Computed values

Zn3BeTe4 in P-43m / r2SCAN with spin-orbit coupling / split-off energy of the valence edge in r2SCAN 0.879 eV / spin splitting at the valence edge in r2SCAN 0.000 meV / spin splitting at the conduction edge in r2SCAN 4 meV / valley splitting of the valence edge in r2SCAN 0.000 meV
SnGa$_4$Sb$_2$Te in No. 121 / r2SCAN with spin-orbit coupling / split-off energy of the valence edge in r2SCAN 0.666 eV / spin splitting at the valence edge in r2SCAN 0.000 meV / spin splitting at the conduction edge in r2SCAN 0.000 meV / linear coefficient of the conduction edge's spin splitting in r2SCAN 0.10 eV Å / share of Rashba's pattern in the conduction edge's spins in r2SCAN 0.00 %
vacancy-ordered double perovskite rubidium hexabromostannate / r2SCAN with spin-orbit coupling / split-off energy of the valence edge in r2SCAN 0.314 eV / spin splitting at the valence edge in r2SCAN 0.000 meV / linear coefficient of the valence edge's spin splitting in r2SCAN 0.00 eV Å / share of Rashba's pattern in the valence edge's spins in r2SCAN 0.00 % / spin splitting at the conduction edge in r2SCAN 0.000 meV
zinc-blende Ge$_{0.5}$Si$_{0.5}$ / r2SCAN with spin-orbit coupling / split-off energy of the valence edge in r2SCAN 0.176 eV / spin splitting at the valence edge in r2SCAN 0.000 meV / spin splitting at the conduction edge in r2SCAN 0.000 meV / valley splitting of the valence edge in r2SCAN 0.000 meV